Simulation summary

Q: What does PBEsol on r2SCAN+rVV10 geometries give for an orthorhombic (Pca2_1) ZrO₂(001) ferroelectric capacitor with Ti-terminated TiN(111) electrodes at zero bias (8 cation planes thick, rock-salt TiN strained to fit the film, abrupt single-domain model, polarization counted from cubic fluorite, with 1/2 H added for each outermost cation at its top interface, polarized away from the top interface) (remark: not checked against measurements; includes any change in the interface's reconstruction)?
A: The interface hydrogenation energy with respect to the stoichiometric interface and H₂ at 0 K, with no corrections applied is -0.76 eV per H added.

Task: estimate the LDA on r2SCAN+rVV10 geometries result for a RuAl(110)/Pca2_1-Hf₀.₅Zr₀.₅O₂(001)/RuAl(110) heterostructure under short-circuit boundary conditions (8 cation layers, ordered alloy, CsCl-structure RuAl lattice-matched to the film, abrupt monodomain, P measured from cubic fluorite, top interface with an extra 1/2 H per outermost cation, polarization directed away from the top interface) (remark: not checked against measurements; includes any change in the interface's reconstruction).
Answer: interface hydrogenation energy with respect to the stoichiometric interface and H₂ at 0 K, with no corrections applied -0.84 eV per H added